First-principles data

Crystal & Space group & Functional & Remark & Energy of mixing ΔE_mix (reference states: LaAgS2O8 and LaAgSe2O8, both in space group P-3m1) [meV atom⁻¹] \\
\hline
LaAgSeSO8 & P3m1 & SevenNet-0 (machine-learned potential) & doubtful: the cell and its end members may not have kept one structure & 5.924 \\